Computed values

formula	symmetry	case	method	remark	result
zinc-blende GaAs	F-43m	interstitial C	DFT (r2SCAN)	this charge state isn't settled	distance from the C atom to its nearest neighbour, As (charge 0) 1.85 Å
CuAu-ordered AlAs$_2$Ga	P$\bar{4}$m2	C incorporated on the Ga sublattice, chemically ordered alloy	DD-RSH-CAM	-	distance from the C atom to its nearest neighbour, As (charge +1) 2.09 Å; displacement of the C atom from the lattice site (charge +1) 0.01 Å; distance from the C atom to its nearest neighbour, As (charge 0) 2.13 Å; displacement of the C atom from the lattice site (charge 0) 0.01 Å; distance from the C atom to its nearest neighbour, As (charge -1) 2.02 Å; displacement of the C atom from the lattice site (charge -1) 1.21 Å
AsGeSe	Pnna	C interstitial	hybrid DFT (HSE06)	-	distance from the C atom to its nearest neighbour, As (charge +1) 1.97 Å; distance from the C atom to its nearest neighbour, Ge (charge 0) 1.99 Å; distance from the C atom to its nearest neighbour, As (charge -2) 1.99 Å
zinc-blende AsIn	F$\bar{4}$3m	C incorporated on the In sublattice	DD-RSH-CAM	this charge state isn't settled	distance from the C atom to its nearest neighbour, As (charge +1) 2.11 Å; displacement of the C atom from the lattice site (charge +1) 0.04 Å